Simulation summary

Si substituting for Co at the coincidence interface of B20 CoSi(001) with Ta-terminated WC-type TaN(0001), antisite areal density 1/1.54 nm⁻², 8:21 coincidence-site supercell, twisted by 0°, with -0.5% and -1.5% strain on TaN by DFT-r2SCAN (remark: not checked against measurements; an idealized interface, with no sites tried inside the TaN; r2SCAN probably overstates its magnetism; the host has moments that may be an artifact; the interface was relaxed in a higher electronic state; the conductor would break within itself first) -> fracture-surface segregation energy of an antisite atom in CoSi, from a bulk substitutional site to the CoSi fracture surface, negative if bound -2.19 eV
As substituting for Si at the coincidence interface of B20 CoSi(001) with two sheets of graphene, one solute atom per 0.77 nm², matched at 4:15 surface cells, rotated by 15°, graphene strained by 0.8% and -3% by r2SCAN+rVV10 (remark: not checked against measurements; an idealized interface, with no sites tried inside the graphene; r2SCAN probably overstates its magnetism; may not be fully relaxed; the host has moments that may be an artifact; the interface was relaxed in a higher electronic state) -> surface segregation energy of a substitutional solute from bulk CoSi onto the CoSi fracture surface (< 0 when bound) -1.69 eV